InGa₇N₈ [Pm], oxygen replacing nitrogen (ON) (site 7 of 8), substitution level 1/16 by r²SCAN+D3(BJ) -> calculated widest gap near the Fermi level 1.287 eV, calculated gap between filled and empty levels 0.000 eV
CaC2-type BaO₂ by r²SCAN+rVV10 -> calculated widest gap near the Fermi level 2.634 eV, calculated gap between filled and empty levels 2.634 eV
kesterite-type Cu₂ZnSnSe₄, lithium replacing tin (LiSn), substitution level 1/5 by HSE06 -> calculated widest gap near the Fermi level 0.871 eV, calculated gap between filled and empty levels 0.000 eV [experiment: undoped Cu2ZnSnSe4 (kesterite, I-4): band gap = 1.0 eV (approximate value)]
Mg₂ZrO₄ [C2/m], neutral zirconium vacancy defect (VZr), supercell size: 42 atoms by WC -> calculated widest gap near the Fermi level 3.364 eV, calculated gap between filled and empty levels 0.000 eV
SbGaTe₃ [P1̄] by r²SCAN+D3(BJ) -> calculated widest gap near the Fermi level 0.250 eV, calculated gap between filled and empty levels 0.250 eV
O1-NiO2 [P-3m1], Hf substituting for Ni, 1 in 9 by rVV10 -> calculated widest gap near the Fermi level 0.317 eV, calculated gap between filled and empty levels 0.317 eV
GeS₂ [P4₂/nmc], lithium replacing germanium (LiGe), substitution level 1/8 by HSE06+D3(BJ) -> calculated widest gap near the Fermi level 1.655 eV, calculated gap between filled and empty levels 0.000 eV [experiment: undoped GeS2 (phase not stated): band gap = 3.4 eV]
MgCdHg3S5 [R3m], Br substituting for S (next to 1 Cd and 3 Hg), 1 in 20 by HSE06 (remark: doubtful: the k-mesh, or the interpolation on it, may be too coarse) -> calculated widest gap near the Fermi level 0.894 eV
Bi₃SbS₂Te₄ [Pm], germanium replacing antimony (GeSb), substitution level 1/4 by HSE06+D3(BJ) -> calculated widest gap near the Fermi level 0.646 eV, calculated gap between filled and empty levels 0.000 eV
RbGeBr₂I [P2₁/m] by BEEF-vdW -> calculated widest gap near the Fermi level 2.584 eV, calculated gap between filled and empty levels 2.584 eV
Y₄Sc₃InN₈ [Imm2] by HSE06 -> calculated widest gap near the Fermi level 1.295 eV, calculated gap between filled and empty levels 1.295 eV
CsRbCa2Bi2 [P4mm], neutral Rb vacancy, 24-atom cell by SOGGA11-X (remark: doubtful: the result may have an error that comes from the set-up or the analysis) -> calculated widest gap near the Fermi level 1.709 eV
Mg₆ZnO₇ [I4/mmm], silver replacing magnesium (AgMg) (site 3 of 3), 16.7% Ag-doped by HSE06 -> calculated widest gap near the Fermi level 0.347 eV, calculated gap between filled and empty levels 0.000 eV
Be₂Zn₄SeTe₅ [Cm], aluminum replacing zinc (AlZn) (site 4 of 4), substitution level 1/12 by HSE06 -> calculated widest gap near the Fermi level 2.256 eV, calculated gap between filled and empty levels 0.000 eV
BaCa2ZnSe4 [Cmcm], Lu substituting for Ba, 25% Lu by HSE06 -> calculated widest gap near the Fermi level 2.193 eV, calculated gap between filled and empty levels 0.000 eV
YScInN3 [Imm2] by LAK -> calculated widest gap near the Fermi level 1.843 eV, calculated gap between filled and empty levels 1.843 eV